Simulation summary

Q: What does WC give for a sheet of Ge2SbScSe5 (remark: doubtful)?
A: The valence band maximum below the vacuum level is 5.00 eV.

Task: estimate the AM05 result for tetragonal ordered In0.5Ga0.25Al0.25P (I-4) ((100)-plane biaxial strain: +2%).
Answer: hole eff. mass (directional harmonic avg.) 0.218 m_0

Task: estimate the MACE-MPA-0 (machine-learned potential) result for tetragonal RuCoPtSi6 (I4mm).
Answer: elastic stiffness coefficient c44 47.24 GPa

Q: What does r2SCAN give for rhombohedral Mg2ZrSiO6 (R3) (in the Mg2TiSiO6 lattice)?
A: The mean nearest-neighbour (NN) spacing is 1.848 Å and the average nearest-neighbor distance at the 6-coordinate Zr site is 2.092 Å.

Q: What does PBE give for zinc-blende InBi?
A: The a is 6.854 Å, the ρ is 6.681 g cm⁻³, the mean nearest-neighbour (NN) spacing is 2.968 Å and the closest interatomic contact involving bismuth is 2.968 Å.

Task: estimate the r2SCAN result for GeTaCSn (Pmm2).
Answer: volume 19.5 A^3/atom

Q: What does PET-OMat-S (machine-learned potential) give for Mn2Co2PdNi3 (Pmm2) (remark: without LO-TO splitting)?
A: The highest optical phonon frequency at Γ is 273 cm⁻¹.

Q: What does SCAN give for In3GaSe4 (Pm) (remark: doubtful: it includes the strain energy of another functional's geometry)?
A: The ΔEf is -0.62 eV/atom.